crystal  symmetry  method  remark  total magnetic moment per atom [μB per atom]
manganese vanadium tungsten selenide MnVW$_{4}$Se$_{12}$  P$\bar{6}$, No. 174  r2SCAN+rVV10  -  0.00
barium vanadium fluoride Ba$_{2}$VF$_{6}$  P2$_{1}$/c, No. 14  r2SCAN+U  the magnetic order is undecided  0.33
Ba-Pd-Hg compound BaPd$_{2}$Hg$_{2}$  I4/mmm, No. 139  DFT (r2SCAN)  -  0.00
Hg$_{2}$Ti$_{4}$C$_{2}$N  P$\bar{3}$m1, No. 164  DFT (r2SCAN)  -  0.00
sodium barium indium sulfide NaBaInS$_{3}$  Cmcm, No. 63  r2SCAN+rVV10  -  0.00
niobium tungsten rhenium nitride Nb$_{2}$WRe$_{5}$N$_{12}$  Amm2, No. 38  DFT (r2SCAN)  -  0.00
lithium beryllium gallium arsenide LiBeGa$_{3}$As$_{4}$  I222, No. 23  DFT (r2SCAN)  -  0.00
Ag2MnTeO6  P-31c  HSE06+D3  the magnetic order is undecided  0.00